In1 Pd3 (Pm-3m), [001] axis strained uniaxially by -1%
functional: mBEEF
density of states within about 0.2 eV of the Fermi energy: 0.779 states/eV per atom
Fermi-surface average of v_F: 3.716 10⁵ m/s
strain energy per atom: -0.299 meV/atom
uniaxial normal stress (compression negative): -0.386 GPa

As4 Au1 In3 (I-42m)
functional: DFT (r2SCAN)
crystallographic density D_x: 6.358 g/cm³
mean nearest-neighbour distance: 2.567 Å
unit-cell edge length a: 5.943 Å
lattice constant c: 12.44 Å
average distance from the As site to its 4 nearest neighbors: 2.615 Å

Ag1 Al3 Ti2 (Cmmm), +0.75% (010) biaxial strain
functional: TPSS
density of states within about 0.2 eV of the Fermi energy: 0.504 states/eV per atom

Al3 Ga1 N4 (Amm2), -1% (001) biaxial strain
functional: DFT (r2SCAN)
mean phonon thermal conductivity κ_ph at a temperature of 300 K: 141.8 W/m-K
orientation-averaged phonon thermal conductivity at 300 K for isotopically pure material: 149.0 W/m-K